According to WC, PbSbS2Br (C2/m) (-1% uniaxial strain along [100]) has an E(ε) − E(0) of 0.346 meV per atom and an applied uniaxial stress (σ > 0 for tension) of -0.387 GPa.